First-principles data

a fit to the RPA's screening (on r²SCAN's bands) predicts that tetragonal MgI2 (magnesium iodide) (P42/nmc) has a range-separation parameter μ of 1.13 Å⁻¹.

VASP (PBE, initial state) gives the H3C-Si(O)(O)-Si-H dimer structure (ε = −1.5%) a right-atom Si 2p BE shift of -0.06 eV.

r2SCAN gives orthorhombic Ba-Rh-Pt compound Ba2RhPt2 (Cmce) a heat of formation of -0.7 eV per atom.

HSE06 predicts that rhombohedral Na3YH2O2 (R-3m) has a computed minimum direct band gap of 5.36 eV.

r²SCAN+rVV10 gives 1T-hafnium disulfide a computed minimum direct band gap of 2.19 eV.

r2SCAN predicts that beta-GaO(OH) (Pmn21) has an electronic part of the relative permittivity at the r²SCAN level of 3.64.

VASP (PBEsol with hybrid band edges) predicts that CuI, doped with 10^16.5 cm⁻³ Na, grown at 250 °C with anion share 0.75 has a base-10 logarithm of the hole concentration per cm³ of 18.82, a log₁₀ of the concentration of compensating charges in cm⁻³ of 17.1, a log₁₀(solubility/cm⁻³) of 16.31 and a dopant supersaturation of 0.0193 eV.

Our DFT code (PBEsol) gives HfO2: polar orthorhombic HfO2 with 1 F, 1 Si and 1 H added, and 1 Hf removed, in charge state +2, structure ccfdfb a total energy change from the initial state of -0.68 eV.